Calculated properties

## Rh(111)/NaCl(001) interface
r2SCAN+rVV10 results
spacing: 2.76 Å

## TlI(010)/InP(110) interface
r2SCAN+rVV10 results
work of separation: 0.514 J/m²
shortest distance across: 2.84 Å
interface dipole: -0.681 eV